DFT results

Task: estimate the r2SCAN+rVV10 result for BaAg5(11-21)/NbGa3(112).
Answer: separation work 1.93 J/m2, shortest film–substrate distance 2.69 Å and work function difference (BaAg5 minus NbGa3) -1.04 eV

Q: What does r2SCAN+rVV10 give for F-43m ThNiSn(110) on F-43m InP(110)?
A: The separation work is 1.69 J/m2, the shortest film–substrate distance is 2.31 Å and the potential step due to the interface dipole is -1.09 eV.

Task: estimate the r2SCAN+rVV10 result for TiN(100)/MgSe(100) (remark: this method failed a lab check: work of separation).
Answer: separation work 0.583 J/m2

Task: estimate the r2SCAN+rVV10 with HSE06 band edges result for Ag(111) on NaF(001) (rock salt structure).
Answer: n-type SBH 4.33 eV